Crystal; Case; Functional; Remark; O 1s binding energy shift in the initial-state approximation, relative to the O mean in the pristine film [eV]; O 1s binding energy shift without final-state effects, relative to the same atom in the absence of the defect [eV]
amorphous InGaZnO4 of low density (5.53 g/cm³); "O atom (bonded to 2 In, 1 Ga and 1 Zn; 3.41 Å from the defect) at an O vacancy (charge 0; the missing O was bonded to 3 In and 1 Ga; nearest metals In at 1.7 Å, Ga at 1.8 Å, In at 2.4 Å, In at 2.6 Å and Zn at 3.3 Å)"; DFT (r2SCAN); "not checked against measurements; a learned potential made the glass; with the core hole its sign may differ"; 0.26; -0.07